With DFT (PBE), we obtain for chalcopyrite lithium indium ditelluride a volume of 33.9 Å³/atom.